Simulation summary

When RuTaW<sub>2</sub> in #6 is calculated with HSE12s, the N(E) within ~0.2 eV of E<sub>F</sub> is 0.643 states/eV per atom and the ⟨v<sub>F</sub>⟩ is 4.710 10⁵ m/s.
We ran optB88-vdW on Hf2ZrS4Te2 in P3m1 (at 4 GPa) and found that its N(E) within ~0.2 eV of E<sub>F</sub> is 0.273 states/eV per atom.
When MgRh<sub>2</sub>Si in #123 is calculated with HSE12s, the N(E) within ~0.2 eV of E<sub>F</sub> is 0.300 states/eV per atom and the ⟨v<sub>F</sub>⟩ is 5.625 10⁵ m/s.
When FeGaGe in F-43m is calculated with HSE (remark: doubtful: a missing or small moment may come from starting with too little spin, or none), the N(E) within ~0.2 eV of E<sub>F</sub> is 0.702 states/eV per atom and the ⟨v<sub>F</sub>⟩ is 5.435 10⁵ m/s.
When AlPdTi in #194 (+2% biaxial strain in the (0001) plane, other dimensions held) is calculated with GGA-PBEsol, the N(E) within ~0.2 eV of E<sub>F</sub> is 0.704 states/eV per atom, the ΔE vs. the undeformed cell is 13.48 meV per atom and the mean in-plane stress σ<sub>∥</sub> (positive = tensile) is 6.902 GPa.
We ran optB88-vdW on Cu<sub>2</sub>GaSc in #123 and found that its N(E) within ~0.2 eV of E<sub>F</sub> is 0.453 states/eV per atom and its ⟨v<sub>F</sub>⟩ is 5.306 10⁵ m/s.
We ran DFT-LDA on AgSn2Sb in R-3m and found that its N(E) within ~0.2 eV of E<sub>F</sub> is 0.424 states/eV per atom and its ⟨v<sub>F</sub>⟩ is 9.643 10⁵ m/s.
We ran r²SCAN+D3(BJ) on orthorhombic CuO<sub>2</sub>Sr and found that its N(E) within ~0.2 eV of E<sub>F</sub> is 0.167 states/eV per atom.